Crystal  Symmetry  System  Functional  Remark  Result
anatase TiO2  I41/amd  F on O's site next to interstitial H, charge +2, atom: O with 1 H at 0.98 Å and 3 Ti at 2.08 to 2.19 Å, 1.0 Å from the defect  r2SCAN ΔSCF  such values missed their lab check  core-level O 1s binding-energy shift (relative to the perfect crystal) 1.89 eV; initial-state part of the O 1s shift (relative to the perfect crystal) 0.91 eV; final-state (screening) part of the O 1s shift (relative to the perfect crystal) 0.98 eV
Si (Fd-3m) doped with 1.85 at.% substitutional Al (9.2×10²⁰ cm⁻³)  -  periodic array of neutral dopants, at the undoped r2SCAN lattice, no spin-orbit coupling  r2SCAN meta-GGA  not checked against measurements  shift of the valence band edge on doping (aligned at the host's cores) 0.166 eV; spectral weight kept by the valence band edge 89 %; share of the valence band edge on Al 4.8 %; shift of the conduction band edge on doping (aligned at the host's cores) 0.065 eV; spectral weight kept by the conduction band edge 99 %; share of the conduction band edge on Al 1.3 %
the reaction Ru(C2H5)Cp(CO)2* → Ru(CH3CH)Cp(CO)2* + H* on Ru(0001) precovered with 10.1 H per nm²  -  1.59 nm² cell  optB88-vdW//rev-vdW-DF2  the same calculation in rev-vdW-DF2 missed its lab check on clean surfaces' barriers; the search may have missed a lower arrangement of the layer; further bonds break past the saddle  activation barrier from the adsorbed reactant 0.49 eV; energy of the transition state relative to the gas-phase reactant -1.89 eV; energy of the transition state less that on the clean surface, both relative to the gas 0.41 eV
reaction TiCp2* → Ti(Cp)* + (Cp)* on Si-terminated C54-TiSi2(111)  -  -  harmonic transition-state theory on optB88-vdW//rev-vdW-DF2  the same calculation in rev-vdW-DF2 missed its lab check on barriers; the surface itself rearranges; DFT didn't follow the whole path  log10 of the backward rate constant in s⁻¹ (300 °C, per site at unit coverages) -1.5
gaseous BOCl  -  name: chlorooxoboron  r2SCAN-D4//ωB97X-D3(BJ)  not checked against measurements  vertical ionization energy 12.41 eV; adiabatic ionization energy 12.17 eV; adiabatic electron affinity 0.33 eV; anion vertical detachment energy 1.97 eV
Ge  Fd-3m  Ge-site As at the (111) ESF, charge +1, relative to its site in the bulk  r2SCAN (VASP)  not checked against measurements  site energy (1.2 Å from the fault's middle, in cubic stacking) -0.009 eV; site energy (2.0 Å from the fault's middle, in hexagonal stacking) -0.031 eV; site energy (4.5 Å from the fault's middle, in hexagonal stacking) -0.026 eV; site energy (5.3 Å from the fault's middle, in cubic stacking) -0.012 eV; site energy (8.6 Å from the fault's middle, in cubic stacking) -0.002 eV
gaseous AlMe3(NH3)  -  name: amminetrimethylaluminium  binary-encounter-Bethe (BEB) theory on Hartree-Fock orbitals with an ωB97M-V threshold  not checked against measurements  peak total electron-impact ionization cross section 16.0 Å²; electron energy at the peak of the ionization cross section 68 eV
CH3NCNCH2/CoSi2(111) (Si-terminated)  -  -  RPBE//rev-vdW-DF2  the same calculation in rev-vdW-DF2 missed its lab check  formation energy (against CH4(g), NH3(g) and H2(g)) 5.58 eV